compound	space group	case	theory	result
SiSeS	P21/c	electrons	r2SCAN+SOC	absolute Seebeck coefficient S(T = 600 K) at doping level N = 1e+18 cm⁻³ -711 μV/K; absolute Seebeck coefficient S(T = 600 K) at doping level N = 1e+19 cm⁻³ -512 μV/K; absolute Seebeck coefficient S(T = 600 K) at doping level N = 1e+20 cm⁻³ -315 μV/K; absolute Seebeck coefficient S(T = 600 K) at doping level N = 1e+21 cm⁻³ -126 μV/K
ZrGa5La3O14	P321, no. 150	electron carriers	r2SCAN+SOC	absolute Seebeck coefficient S(T = 600 K) at doping level N = 1e+18 cm⁻³ -487 μV/K; absolute Seebeck coefficient S(T = 600 K) at doping level N = 1e+19 cm⁻³ -292 μV/K; absolute Seebeck coefficient S(T = 600 K) at doping level N = 1e+20 cm⁻³ -120 μV/K